Q: What does TM give for Br_{Se} in 2H-NbSe2 (site fraction 1/16) (remark: doubtful: it includes the strain energy of another functional's geometry)?
A: The substitution energy E_sub is -0.70 eV.

Task: estimate the r2SCAN result for Al_{B} in rhombohedral SrB2PtO6 [R-3, no. 148] (site fraction 1/8).
Answer: substitution energy E_sub -0.42 eV

Task: estimate the HSE06+D3(BJ) result for Sn substituting for Ta in 2H-TaS2 [P63/mmc] (1 in 8).
Answer: substitution energy E_sub 4.10 eV

Q: What does PBEsol give for N_{C} (site 6 of 7) in monoclinic Ta4Hf3C7 [Cm, no. 8] (site fraction 1/21)?
A: The substitution energy E_sub is -1.47 eV.

Task: estimate the r2SCAN result for Ag_{Zn} in rhombohedral Mn3ZnO7 [R-3, no. 148] (site fraction 1/4) (remark: not the ground state).
Answer: substitution energy E_sub 3.97 eV

Q: What does r2SCAN+D3(BJ) give for Sb substituting for S (4-fold site) in Bi2OS2 [Cmme] (1 in 12)?
A: The substitution energy E_sub is 2.28 eV.

Task: estimate the MS1 result for Ge_{Ga} (8-fold site) in monoclinic Sn2Ga3Au8 [C2/m, no. 12] (site fraction 1/6) (remark: doubtful: it includes the strain energy of another functional's geometry).
Answer: substitution energy E_sub 0.50 eV

Task: estimate the HSE06 result for Pd_{Pt} (next to 4 Al, 4 Ni and 4 Pt) in monoclinic Al2Ni3Pt4 [C2/m, no. 12] (site fraction 1/16).
Answer: substitution energy E_sub 0.11 eV

Task: estimate the PBEsol result for Zn_{Si} (6-fold site) in trigonal Nb10Si7 [P-31m, no. 162] (site fraction 1/14).
Answer: substitution energy E_sub 1.57 eV

Q: What does PBEsol give for Be_{In} in inverse perovskite InSc3N (site fraction 1/8)?
A: The substitution energy E_sub is 1.75 eV.

Q: What does PET-OMat-S (machine-learned potential) give for Ag_{Zn} (site 2 of 5) in orthorhombic Zn7NiCa2 [C222, no. 21] (site fraction 1/21)?
A: The substitution energy E_sub is 0.04 eV.

Task: estimate the r2SCAN result for B_{Al} in tetragonal AlGaSb2 [I-42d, no. 122] (site fraction 1/10).
Answer: substitution energy E_sub 1.92 eV